Computed values

r²SCAN predicts that the (1 1 1) facet of double perovskite Sr₂NdBiO₆ has a surface energy of 1.07 J/m². r2SCAN+D4 predicts that the (0001) facet of S1 Sb4 Te2 (R3̄m) has a surface energy of 0.15 J/m².